DFT results

amorphous indium niobium oxide (In:Nb = 5:1 in atomic ratio) with interstitial hydrogen | DFT-r2SCAN (remark: a learned potential made the glass; probably too shallow; leaves out levels buried in the valence band) | standard deviation among sites of the filled Kohn-Sham level of hydrogen, charge state -1 0.11 eV